DFT results

Q: What does WC give for Sr3Mg2Cu2As4 (P-3m1) (remark: doubtful: it includes the strain energy of another functional's geometry)?
A: The E_form is -0.93 eV/atom.

Q: What does rMS-RPBEl give for CdHg3S4 (Pc) (remark: doubtful: it includes the strain energy of another functional's geometry)?
A: The E_form is -0.18 eV/atom.

Task: estimate the WC result for TiNb2Pt4Al (R-3m) (remark: doubtful: it includes the strain energy of another functional's geometry).
Answer: E_form -0.66 eV/atom

Task: estimate the PBEsol result for TiMnSe8 (P422).
Answer: E_form -0.40 eV/atom

Q: What does HSE06 give for CsNa2NbO4 (I-42m)?
A: The E_form is -2.28 eV/atom.

Task: estimate the PBEsol+D3(BJ) result for CaAg2Se2 (P-3m1) (remark: doubtful: it includes the strain energy of another functional's geometry).
Answer: E_form -0.79 eV/atom

Q: What does r2SCAN give for ZnIn2S2TeSe (P1)?
A: The E_form is -0.71 eV/atom.

Task: estimate the PBEsol result for In4NPAs2 (P3m1).
Answer: E_form 0.00 eV/atom

Task: estimate the r2SCAN result for SrCaCo4As4 (I422).
Answer: E_form -0.28 eV/atom

Q: What does RPA@r²SCAN give for CsK5P2 (P3m1)?
A: The E_form is -0.31 eV/atom.

Task: estimate the HSE06 result for Hf2WS5Te (P3m1) (remark: doubtful: it includes the strain energy of another functional's geometry).
Answer: E_form -1.08 eV/atom

Task: estimate the PBEsol result for Ag2InAsS4 (I-4).
Answer: E_form -0.18 eV/atom

Q: What does HSE06 give for MgGa2GeO6 (R-3)?
A: The E_form is -2.06 eV/atom.

Task: estimate the r2SCAN result for SnZn7S7Se (P3m1).
Answer: E_form -0.85 eV/atom

Q: What does r2SCAN give for an ultrathin sheet of SnInBiTe4?
A: The E_form is -0.29 eV/atom.

Q: What does HSE06 give for Ag3Sn (P63/mmc) (remark: doubtful: it includes the strain energy of another functional's geometry)?
A: The E_form is -0.03 eV/atom.
Experiment gives Ag3Sn (ε, Pmmn) a formation enthalpy of -16.7 kJ/mol, or -0.0433 eV/atom (298 K, nominal composition Ag0.744Sn0.256, tin solution calorimetry).